* monoclinic HfO₂ [P2₁/c], F_O-Hᵢ associate, O sublattice position coordinated by 3 Hf atoms, mean separation 2.08 Å, total spin magnetization 0 μB (charge state +2), 1 μB (charge state +1): r2SCAN (remark: one charge is never the lowest (negative U); the pair isn't bound at some charges; such values missed their lab check) structural relaxation energy of the q = +2 state from the atomic positions of the q = +1 state 0.74 eV, HR factor, q = +2, starting at the q = +1 geometry 17, effective vibrational energy ħΩ of the charge +2 state along the +2/+1 configuration coordinate 33 meV, effective vibrational energy ħΩ of the charge +1 state along the +2/+1 configuration coordinate 20 meV